Computed values

1. D022 VPt3 (I4/mmm): r²SCAN calculated energy band gap 0.00 eV